Calculated properties

Within HSE06+D3, YPSe4 (P-1, triclinic) (at a pressure of 0.5 GPa) is found to have a calculated direct gap E_g,dir of 2.200 eV. Within GGA-PBEsol, the tantalum niobium nitride TaNb2N3 (P63mc, hexagonal) is found to have a formation energy of -0.88 eV atom⁻¹. Within r²SCAN, the cesium potassium lanthanum chloride Cs2KLaCl6 (Fm-3m, cubic) is found to have a V/N of 37.8 Å³/atom. CsRbLi2Te2 (P4mm) was studied in PET-OMat-S (machine-learned potential), where its bulk elastic modulus equals 16 GPa.